Task: estimate the DFT (r2SCAN) result for a bismuth substitutional on tin (Bi(Sn)) (site 3 of 4) in ordered SnS₀.₇₅Se₁.₂₅ [No. 1] (1 in 8) (remark: doubtful: it includes the strain energy of another functional's geometry).
Answer: substitutional energy 1.19 eV

Task: estimate the HSEsol result for the (110) surface of HfSi2C3 [Cmc21] (9.9 Å film).
Answer: electron affinity 2.68 eV

Task: estimate the DFT-LDA result for a two-dimensional structure of CdCl₂ [No. 166] (2 layers).
Answer: CBM effective mass 0.39 mₑ

Task: estimate the DFT (PBE) result for 4H-Ag (0001) (12.1 Å film).
Answer: surface formation energy 0.71 J m-2
Experimentally, Ag (Fm-3m) has a mean surface energy of 1.14 J/m² (crystal-vapour).